Calculated properties

Yb-for-Li substitution at a (112̄0)-plane 180° domain wall in the R3c phase of LiNbO₃, wall of Y type, charge +2, defect at (0.25, 0.25, 0.25) in the non-polar parent phase's rhombohedral cell, coverage of one defect per 82 Å² of wall by r²SCAN+rVV10 (remark: not checked against measurements; uncorrected for its images' field, which can attract the wall) -> defect–wall interaction energy, with attraction counted as positive 0.026 eV, abs(ΔE) between the two domains 0.000 eV
gaseous GaCl3(AsH3), name: (arsine)trichlorogallium by ωB97M-V//ωB97X-D3(BJ) (remark: DFT may falsely share the charge between the ion's pieces) -> energy of the optimised cation (weakly bound fragments) relative to the cation at the neutral geometry -1.23 eV